DFT results

Compound, Case, Theory, Remark, "Built-in voltage (top electron barrier minus bottom, at zero displacement field) [V]"
orthorhombic (Pca2_1) ZrO2(001) ferroelectric capacitor with Ti-terminated TiN(111) electrodes at zero bias, "8 cation planes thick, rock-salt TiN strained to fit the film, abrupt single-domain model, polarization counted from cubic fluorite, with 1/2 O removed and 1/2 F added for each outermost cation at its top interface", RPBE on r2SCAN+rVV10 geometries, "not checked against measurements; a band edge is near the Fermi level in r2SCAN+rVV10, so carriers may spill into the film; electrons in the film probably pin an interface's barrier; such voltages were far off in lab checks, mostly with the wrong sign", 0.17
a shorted capacitor of wurtzite Al0.67Sc0.33N (0001) between Ti-ended TiN(111) electrodes, "8 cation planes thick, ordered alloy with zigzag chains of the rarer cation, rock-salt TiN strained to fit the film, abrupt single-domain model, with Al in place of all the outermost cations at its top interface", LDA on r2SCAN+rVV10 geometries, "not checked against measurements; the electrode is strained by up to 5.6%; such voltages were far off in lab checks, mostly with the wrong sign", -0.04
a shorted capacitor of polar (Pca21) Hf0.5Zr0.5O2 (001) between O-ended RuO2(100) electrodes, "8 cation planes thick, ordered alloy, rutile RuO2 strained to fit the film, abrupt single-domain model, polarization counted from cubic fluorite, with 1/2 H added for each outermost cation at its top interface", PBEsol on r2SCAN+rVV10 geometries, "not checked against measurements; an electrode reconstructed; sensitive to spin; such voltages were far off in lab checks, mostly with the wrong sign", -0.17
a shorted capacitor of polar (Pca21) ZrO2 (001) between Mo(110) electrodes, "8 cation planes thick, bcc Mo strained to fit the film, abrupt single-domain model, polarization counted from cubic fluorite, with 1/2 O removed and 1/2 F added for each outermost cation at its top interface", TASK on r2SCAN+rVV10 geometries, "not checked against measurements; such voltages were far off in lab checks, mostly with the wrong sign", 0.06
"short-circuited V/PbZr0.5Ti0.5O3/V heterostructure (tetragonal P4mm film, all layers (001)-oriented)", "16 cation planes thick, ending in (Zr,Ti)O2 below and PbO above, ordered alloy, bcc V strained to fit the film, single domain", r2SCAN+rVV10, "not checked against measurements; the electrode is strained by up to 5.3%; a band edge is near the Fermi level in r2SCAN+rVV10, so carriers may spill into the film; an interface reacted; carriers spilled into the film in r2SCAN+rVV10, so barriers and fields reflect a pinned band edge, not the interface; such voltages were far off in lab checks, mostly with the wrong sign", 1.10